Computed values

Within HSE06 hybrid DFT, monoclinic Sb4BO6(BO3) (No. 4) is found to have a volume of 22.8 Å³/atom.
tetragonal SrCu4Sn2 (No. 140) was studied in r2SCAN meta-GGA, where its volume equals 18.5 Å³/atom.
orthorhombic In2Al3As5 (No. 44) was studied in r2SCANh, where its volume equals 24.8 Å³/atom.
tetragonal TiOSe (No. 87) was studied in r2SCAN+rVV10, where its volume equals 16.2 Å³/atom.